Computed values

With transition-state theory on r2SCAN+rVV10 (no better than guessing on published processes), we obtain for the initial uptake of bis(cyclopentadienyl)dihydridomolybdenum with no inhibitor on amorphous WO3 with 4.1 OH per nm² (a model of tungsten's native oxide) versus amorphous SiO2 with 4.1 OH per nm² (precursor at 10 Pa) (remark: this method missed its lab check on sticking probabilities; first steps on ideal surfaces, not a film's selectivity; one patch of a glass that a learned potential made; the limits are for a further step that takes 1 s or no time; the slab has a lower form; this approach missed its lab check on selectivity; uptake on SiO2 may be too high) a lower limit of log10 of the uptake rate on oxidised W over that on SiO2 (150 °C) of -6.6, a lower limit of log10 of the uptake rate on oxidised W over that on SiO2 (250 °C) of -0.6, a upper limit of log10 of the uptake rate on oxidised W over that on SiO2 (150 °C) of 7.5 and a upper limit of log10 of the uptake rate on oxidised W over that on SiO2 (250 °C) of 1.6.